Compound	Functional	Result
Pb(111)/Cs2GeF6(111) interface	r²SCAN+rVV10	d_min (film–substrate) 3.58 Å; interface dipole potential step ΔV 0.629 eV
Nb2B3(010)/Ba2SnO4(001) interface	r²SCAN+rVV10	d_min (film–substrate) 1.87 Å; interface dipole potential step ΔV 3.30 eV
Pt(100)/NaRhO2(10-14) interface	r²SCAN+rVV10	d_min (film–substrate) 2.12 Å; interface dipole potential step ΔV 1.97 eV
Ru(10-10)/CaAl4O7(100) interface	r²SCAN+rVV10	d_min (film–substrate) 1.98 Å; interface dipole potential step ΔV 1.70 eV
TiSi2(010) [Cmcm]/AlN(10-10) interface	r²SCAN+rVV10	d_min (film–substrate) 1.86 Å; interface dipole potential step ΔV 2.07 eV
Im-3m Nb(110) on Fm-3m LiF(100)	r²SCAN+rVV10	d_min (film–substrate) 2.48 Å; interface dipole potential step ΔV 2.30 eV
NiSi(001)/ferroelectric orthorhombic HfO2(100) interface	r²SCAN+rVV10	d_min (film–substrate) 1.72 Å; interface dipole potential step ΔV 0.303 eV
AlGaAs2(100) [zincblende (110)]/Si(100) interface	r²SCAN+rVV10	d_min (film–substrate) 2.31 Å
ZrH2(101)/MgO(100) interface	r²SCAN+rVV10	d_min (film–substrate) 2.04 Å; interface dipole potential step ΔV 1.66 eV
IrO2(110)/RbCl(100) interface	r²SCAN+rVV10	d_min (film–substrate) 2.38 Å; interface dipole potential step ΔV 2.29 eV
W2C(010)/Li3Sb(111) interface	r²SCAN+rVV10	d_min (film–substrate) 2.01 Å
Fm-3m Ni(100) on P42/nmc ZrO2(100), fit 3	r²SCAN+rVV10	d_min (film–substrate) 2.03 Å; interface dipole potential step ΔV 1.62 eV